Computed values

Within DFT (PBEsol), Ti₄C₂AsP (space group P6̄m2) is found to have a second-order elastic constant C33 of 327.4 GPa, a second-order elastic constant C44 of 167.2 GPa, a Poisson's ratio νH in the Hill approximation of 0.301, a longitudinal sound velocity vl (polycrystalline) of 7.577 km s⁻¹, a polycrystalline transverse sound velocity of 4.041 km s⁻¹ and a Debye temperature derived from elastic moduli of 578.2 K. Ag2ClI (space group I-42d) was studied in DFT (PBEsol), where its second-order elastic constant C33 equals 42.10 GPa, its second-order elastic constant C44 equals 7.75 GPa, its max. Γ phonon freq. (computed cell) equals 189.4 cm⁻¹, its Poisson's ratio νH in the Hill approximation equals 0.439, its longitudinal sound velocity vl (polycrystalline) equals 2.792 km s⁻¹ and its polycrystalline transverse sound velocity equals 0.919 km s⁻¹. Within DFT (r2SCAN), ZrTe (space group P-6m2) is found to have a second-order elastic constant C33 of 200.2 GPa, a second-order elastic constant C44 of 102.9 GPa, a Poisson's ratio νH in the Hill approximation of 0.252, a longitudinal sound velocity vl (polycrystalline) of 4.889 km s⁻¹, a polycrystalline transverse sound velocity of 2.816 km s⁻¹ and a Debye temperature derived from elastic moduli of 321.5 K. Within DFT (PBEsol), SrRuGa (space group P4/nmm) is found to have a second-order elastic constant C33 of 42.07 GPa, a second-order elastic constant C44 of 14.07 GPa, a Poisson's ratio νH in the Hill approximation of 0.276, a longitudinal sound velocity vl (polycrystalline) of 3.477 km s⁻¹, a polycrystalline transverse sound velocity of 1.935 km s⁻¹ and a Debye temperature derived from elastic moduli of 225.2 K.